Formula	Symmetry	System	Method	Remark	Hydrogen adsorption energy minus nitrogen adsorption energy calculated with the RPBE functional [eV]
ScNi3Cu2	R3m	slab: large	RPBE	−0.71 eV on another face	-0.12